Crystal & Case & Theory & Remark & Gain of s electrons in the atom's sphere (relative to the same atom without the defect) \\
\hline
a-InGaZnO (In:Ga:Zn = 3:1:2) & In atom (with a share of the trapped electrons; neighbours O at 2.05, 2.10 and 2.23 Å; nearest metal In at 2.82 Å; 4.08 Å from the defect) at an O vacancy holding one H (charge -1; as H on metal; the missing O was bonded to 3 In and 1 Zn; nearest metals Zn at 1.7 Å, In at 2.1 Å, In at 2.4 Å, In at 2.5 Å and In at 3.5 Å) & r2SCAN & a learned potential made the glass; it may ionize in a larger cell; metals trap two of the electrons, and in HSE06 such forms are almost never as stable as charge +1 & 0.20 \\